compound & space group & case & theory & remark & result \\
\hline
LiGaMn$_{2}$O$_{6}$ & R3 & - & SevenNet-l3i5 (machine-learned potential) & - & Voigt–Reuss–Hill shear modulus 73.52 GPa; VRH Young's modulus 187.5 GPa; elastic stiffness c11 246.5 GPa; elastic stiffness c12 99.08 GPa; elastic stiffness c13 83.12 GPa; elastic stiffness c33 230.8 GPa \\
ZrTi$_{2}$GeO$_{8}$(010) slab & Cmm2 & 9.9 Å film & DFT (r2SCAN) & - & electron affinity χ 5.86 eV \\
bixbyite indium sesquioxide & - & Lu$_\text{In}$ defect (site 1 of 2), 1 in 16 & DFT (r2SCAN) & - & substitution energy -4.73 eV \\
Ag$_{4}$Al$_{3}$ & P1 & - & DFT (r2SCAN) & - & average DOS within approximately ±0.4 eV of the Fermi level 0.289 states/eV per atom \\
InGa$_{2}$Al$_{2}$Sb$_{5}$(010) slab & Cm & 4.4 Å film & HISS & doubtful: it includes the strain energy of another functional's geometry & surface energy σ 0.49 J m-2 \\
CaMgTi$_{2}$O$_{6}$ & R3 & Cu$_\text{Mg}$ defect, 1 in 4 & DFT (LDA) & doubtful: it includes the strain energy of another functional's geometry & substitution energy 4.91 eV \\
RuNiCu$_{8}$Al$_{2}$ & P3m1 & neutral Ru$_\text{Cu}$ defect (site 8 of 8), 36-atom cell & vdW-DF-cx & - & average DOS within approximately ±0.4 eV of the Fermi level 0.564 states/eV per atom \\
ZrPdIn$_{2}$ & - & (001) film, about 10 Å thick (on the ordered crystal's own axes), with Tl for the outermost In & DFT (r2SCAN) & - & calculated E$_{g}$ 0.00 eV \\
LaAgCuGe2 & I-4m2 & neutral La vacancy, 25-atom cell, from the pure elements & hybrid DFT (HSE06) & doubtful: it includes the strain energy of another functional's geometry & E$_{f}$ 4.91 eV \\
CaInBr$_{3}$(010) slab & Cmcm & 13.8 Å film & hybrid DFT (HSE06) & - & calculated lowest direct bandgap 3.949 eV \\
Fe$_{9}$AlGa$_{2}$ & P$\bar{3}$m1 & - & SevenNet-l3i5 (machine-learned potential) & - & mean atomic volume 12.2 Å³ per atom \\
rock-salt chromium mononitride & - & Ta$_\text{Cr}$ defect, 1 in 16 & hybrid DFT (HSE06) & not the ground state; doubtful & net spin magnetization integrated over the cell 43.48 μB \\
HfSc5Ru8In2 & P2/m & - & DFT-PBEsol & - & average DOS within approximately ±0.4 eV of the Fermi level 0.829 states/eV per atom; Voigt–Reuss–Hill shear modulus 73.45 GPa; VRH Young's modulus 192.8 GPa; frequency of the highest optical mode at Γ in the computed cell 280.5 cm-1; ΔH$_{mix}$ relative to Hf$_{3}$Ru$_{4}$In (R$\bar{3}$m) and Sc$_{3}$Ru$_{4}$In (R$\bar{3}$m) -12.18 meV/atom; Voigt-Reuss-Hill Poisson ratio ν$_{VRH}$ 0.313 \\
Mg$_{2}$Hf$_{2}$Pt$_{3}$ & Cm & - & DFT-PBEsol & doubtful: it relaxed to a cell whose proportions differ from the given one's by over 8% & mean atomic volume 18.2 Å³ per atom \\
NbRh$_{2}$Pd & P4/mmm & Zn$_\text{Pd}$ defect, 1 in 8 & optPBE-vdW & - & average DOS within approximately ±0.4 eV of the Fermi level 0.631 states/eV per atom \\
Ba$_{2}$HgO$_{2}$Br$_{2}$(010) slab & C2/m & 10.6 Å film & DFT-PBEsol & - & electron affinity χ 1.96 eV \\